formula & symmetry & system & method & remark & ³¹P isotropic hyperfine interaction a$_{iso}$ [MHz] & b(³¹P) (A∥ = a + 2b) [MHz] \\
\hline
GaP & - & Ga vacancy, charge -1, spin 1, about C3v symmetry, nucleus: P with 3 Ga at 2.34 to 2.36 Å, with the most spin, mean of 3 alike & PBEsol on HSE06 geometries & the isotropic part lacks core polarization; in a test radical the isotropic part was over 25% off the all-electron value & 190 & 57.3 \\
zinc-blende InP & F-43m & vacancy of P, charge +2, spin 1/2, about C3v symmetry, nucleus: P with 4 In at 2.55 to 2.56 Å, 6.27 Å from the atom with the most spin, mean of 6 alike & hybrid DFT (HSE06) & this charge is never the stable one; the isotropic part lacks core polarization & 11.7 & 1.02 \\